Calculated properties

| Compound | Space group | System | Functional | Remark | Result | experiment |
|---|---|---|---|---|---|---|
| L12 FePd3 | Pm-3m, No. 221 | - | WC | - | density of states within about 0.4 eV of the Fermi level 0.954 states/eV per atom; spin polarisation near the Fermi level -50.61 %; largest spin moment on one atom 3.237 μB | ordered moment = 2.73 μB (Cu3Au type, for Fe, 300 K, neutron diffraction and magnetization) |
| Sc8Pd4AgHgIn2 | P2/m, No. 10 | - | SOGGA | - | density of states within about 0.4 eV of the Fermi level 0.828 states/eV per atom; energy of mixing from Sc4Pd2AgIn and Sc4Pd2HgIn in the R-3m structure 0.162 meV/atom | - |
| Ta2VRu5 | Pbam, No. 55 | Ti substituting for vanadium, 1 in every 4 substituted | revTPSS | - | density of states within about 0.4 eV of the Fermi level 0.561 states/eV per atom | - |
| Zr3Fe2Cu | P4/mmm, No. 123 | - | MS2 | - | density of states within about 0.4 eV of the Fermi level 0.606 states/eV per atom | - |
| VWIr2 | P4/mmm | neutral He interstitial, 32-atom cell | r²SCAN | - | density of states within about 0.4 eV of the Fermi level 0.699 states/eV per atom | - |
| La3AlO | Pm-3m | neutral Al vacancy, 40-atom cell | BEEF-vdW | - | density of states within about 0.4 eV of the Fermi level 0.870 states/eV per atom | - |
| V7Al | R-3m, No. 166 | Zn substituting for Al, 1 in every 4 substituted | r2SCAN+D3(BJ) | - | density of states within about 0.4 eV of the Fermi level 1.228 states/eV per atom | - |
| ScRh2Ni | P4/mmm | - | HSE06 | - | density of states within about 0.4 eV of the Fermi level 0.712 states/eV per atom | - |
| Pd3NiSe4 | P42/m | Sb substituting for Pd (site 1 of 2), 1 in 12 | r²SCAN | - | density of states within about 0.4 eV of the Fermi level 0.224 states/eV per atom | - |
| LaPtAs | P63/mmc | Ge substituting for As, 1 in 12 | r²SCAN | - | density of states within about 0.4 eV of the Fermi level 0.255 states/eV per atom | - |
| TaMoS4 | P-6m2, No. 187 | Cl substituting for S (next to 3 Mo), 1 in every 16 substituted | optB88-vdW | - | density of states within about 0.4 eV of the Fermi level 0.482 states/eV per atom | - |
| TiCo2NiSi2 | P21/m | - | GGA-PBEsol | - | density of states within about 0.4 eV of the Fermi level 0.668 states/eV per atom | - |
| Sc2RhIn8 | P4/mmm | - | GGA-PBEsol | - | density of states within about 0.4 eV of the Fermi level 0.393 states/eV per atom | - |
| La2AuSb4 | P-4m2, No. 115 | Sn substituting for Sb (site 2 of 3), 25% Sn-doped | revTPSS | - | density of states within about 0.4 eV of the Fermi level 0.527 states/eV per atom | - |
| Ni6CuIn5 | P-6m2, No. 187 | - | GGA-PBEsol | - | density of states within about 0.4 eV of the Fermi level 0.582 states/eV per atom | - |
| WMoGeSi3 | Cmcm | - | WC | - | density of states within about 0.4 eV of the Fermi level 0.152 states/eV per atom | - |
| BaAuCu | P-6m2, No. 187 | - | LDA | doubtful | density of states within about 0.4 eV of the Fermi level 0.399 states/eV per atom | - |
| TaSn2 | Fddd, No. 70 | - | MGGAC | - | density of states within about 0.4 eV of the Fermi level 0.471 states/eV per atom | - |
| Fe5NiB6 | Amm2, No. 38 | - | GGA-PBEsol | - | density of states within about 0.4 eV of the Fermi level 0.697 states/eV per atom; spin polarisation near the Fermi level -40.24 %; largest spin moment on one atom 1.033 μB | - |
| RhNiP | P4/nmm, No. 129 | - | r²SCAN | - | density of states within about 0.4 eV of the Fermi level 0.182 states/eV per atom | - |
| alpha-Ti2O3 | - | Nb substituting for Ti, 1 in every 16 substituted | GGA-PBEsol | - | density of states within about 0.4 eV of the Fermi level 0.578 states/eV per atom | - |
| HfWSi | Pnma, No. 62 | - | r²SCAN | - | density of states within about 0.4 eV of the Fermi level 0.367 states/eV per atom | - |
| SnSbAs2 | R3m | Pb substituting for Sn, 1 in 7 | rVV10 | - | density of states within about 0.4 eV of the Fermi level 0.475 states/eV per atom | - |
| Sc2NbZn | P4/mmm, No. 123 | - | r2SCAN-L | doubtful: the average over energy may be far from the value at the Fermi level itself, and can even change the other way | density of states within about 0.4 eV of the Fermi level 0.902 states/eV per atom | - |
| BaCuS2 | P4/mmm, No. 123 | - | WC | - | density of states within about 0.4 eV of the Fermi level 0.350 states/eV per atom | - |
| Pd3Pb | R-3m, No. 166 | - | LDA | - | density of states within about 0.4 eV of the Fermi level 0.435 states/eV per atom | - |
| hexagonal TiB2 | - | Cd substituting for Ti, 1 in every 8 substituted | GGA-PBEsol | - | density of states within about 0.4 eV of the Fermi level 0.185 states/eV per atom | - |
| PtCu3Al3 | R3m, No. 160 | Zn substituting for Al (next to 9 Al and 3 Pt), 1 in every 12 substituted | GAM | - | density of states within about 0.4 eV of the Fermi level 0.340 states/eV per atom | - |
| MgLa2Pt3Zn4 | C222, No. 21 | Hg substituting for Zn (site 1 of 3), 1 in every 12 substituted | optPBE-vdW | - | density of states within about 0.4 eV of the Fermi level 0.525 states/eV per atom | - |
| AlB2 | P6/mmm | - | LDA | - | density of states within about 0.4 eV of the Fermi level 0.123 states/eV per atom | - |
| Ti2TaNbC2 | P3m1, No. 156 | Hf substituting for Ta (site 1 of 2), 12.5% Hf-doped | r²SCAN | - | density of states within about 0.4 eV of the Fermi level 0.690 states/eV per atom | - |
| Y6AsN2S2 | C2/m, No. 12 | - | GGA-PBEsol | - | density of states within about 0.4 eV of the Fermi level 0.369 states/eV per atom | - |